{"compound": "Ba3Ti2O7", "space_group": "Imm2", "system": "biaxial ε∥ = -3%, (010) plane", "method": "rSCAN", "calculated electronic band gap [eV]": 2.40}
{"compound": "NbW2", "space_group": "Fd-3m", "method": "r2SCAN meta-GGA", "calculated electronic band gap [eV]": 0.00}
{"compound": "CoCuAl", "space_group": "I4mm", "system": "uniaxial strain ε = -0.75% along [100]", "method": "LAK", "calculated electronic band gap [eV]": 0.00}
{"compound": "CuNCO", "space_group": "Cmcm", "method": "GW (G₀W₀@r²SCAN)", "calculated electronic band gap [eV]": 2.88}
{"compound": "Ag2MgGeS2Se2", "space_group": "Fmm2", "method": "MGGAC", "calculated electronic band gap [eV]": 1.40}
{"compound": "Hf3SeTe5", "space_group": "P3m1", "method": "HSE12s", "calculated electronic band gap [eV]": 0.00}
{"compound": "PtO", "space_group": "Fm-3m", "method": "DFT (PBEsol)", "calculated electronic band gap [eV]": 0.00, "experiment": "PtO (phase not stated): band gap 1.3 eV (anodic passive film on the metal)"}
{"compound": "Al2SeSCl2", "space_group": "Pm", "system": "-2.4% uniaxial strain along [010]", "method": "GW (G₀W₀@HSE06)", "calculated electronic band gap [eV]": 5.85}
{"compound": "Cs2CaMgAg2S4", "space_group": "C222", "method": "HSE06 hybrid DFT", "calculated electronic band gap [eV]": 3.51}
{"compound": "Cs2GeCl2At2", "space_group": "I4/mmm", "system": "at the lattice parameters of Cs2SnCl2At2", "method": "DFT (PBEsol)", "calculated electronic band gap [eV]": 1.53}
{"compound": "SrCa3Ag4", "space_group": "P3m1", "system": "at the lattice parameters of SrCa3Cu4", "method": "BLYP", "calculated electronic band gap [eV]": 0.00}
{"compound": "Li7TaO6", "space_group": "R3", "method": "DSH", "calculated electronic band gap [eV]": 7.78}
{"compound": "Pb2SnHf3O9", "space_group": "Cmmm", "system": "on the lattice of Pb2SnTi3O9", "method": "HSE06 hybrid DFT", "calculated electronic band gap [eV]": 3.01}
{"compound": "Gd3AlO", "space_group": "P-4m2", "system": "under 6 GPa pressure", "method": "HSE06 hybrid DFT", "calculated electronic band gap [eV]": 0.00}
{"compound": "rock salt magnesium sulfide", "method": "HSE06@PBE", "calculated electronic band gap [eV]": 3.86}
{"compound": "Li2HgGeS2Se2", "space_group": "Fmm2", "system": "biaxial ε∥ = +1%, (001) plane", "method": "DFT-LDA", "calculated electronic band gap [eV]": 0.99}
{"compound": "ScAgHfS4", "space_group": "Imma", "system": "at the lattice parameters of ScAgHfSe4", "method": "revPBE0", "calculated electronic band gap [eV]": 2.71}
{"compound": "Rb2FeF5", "space_group": "P4/mmm", "system": "uniaxial strain ε = -1.5% along [001]", "method": "DFT (PBEsol)", "remark": "doubtful: two programs disagree under PBEsol", "calculated electronic band gap [eV]": 1.31}
{"compound": "La2ScSn2", "space_group": "Immm", "method": "r²SCAN+D3(BJ)-ATM", "calculated electronic band gap [eV]": 0.00}
{"compound": "V4W", "space_group": "I4/m", "method": "GAM", "calculated electronic band gap [eV]": 0.00}
{"compound": "COTe", "space_group": "R3m", "system": "uniaxial strain ε = -1% along [11-20]", "method": "HSE06+D3", "calculated electronic band gap [eV]": 3.96}
{"compound": "Mg3Hg3Se4Te2", "space_group": "P3m1", "system": "under 1 GPa pressure", "method": "r²SCAN0", "calculated electronic band gap [eV]": 1.24}
{"compound": "LuInCl2Br4", "space_group": "C2", "method": "rev-vdW-DF2", "calculated electronic band gap [eV]": 2.47}
{"compound": "C3H3BrN2O3", "space_group": "P2_1/m", "system": "biaxial ε∥ = -0.5%, (100) plane", "method": "r²SCAN+D3(BJ)", "calculated electronic band gap [eV]": 3.32}
{"compound": "C5H11NO2", "space_group": "P2_1/c", "method": "DD-PBE0", "calculated electronic band gap [eV]": 9.87}
{"compound": "Ta4Ni", "space_group": "I4/m", "method": "HISS", "calculated electronic band gap [eV]": 0.00}
{"compound": "NiAl4", "space_group": "I4/m", "system": "biaxial ε∥ = +1.2%, (001) plane", "method": "PBEsol+DMFT", "calculated electronic band gap [eV]": 0.00}
{"compound": "CrRu3", "space_group": "Pmmn", "method": "HISS", "calculated electronic band gap [eV]": 0.00}
{"compound": "WPd3", "space_group": "P4/mmm", "method": "BEEF-vdW", "calculated electronic band gap [eV]": 0.00}
{"compound": "RbB3S5", "space_group": "P1", "system": "on the lattice of KB3S5", "method": "HSE06 hybrid DFT", "calculated electronic band gap [eV]": 3.57}
{"compound": "Sc2Hg3Sb4", "space_group": "P-43m", "system": "uniaxial strain ε = +1.2% along [110]", "method": "vdW-DF2", "calculated electronic band gap [eV]": 0.36}
{"compound": "YZnPb", "space_group": "P6_3/mmc", "method": "WC", "calculated electronic band gap [eV]": 0.00}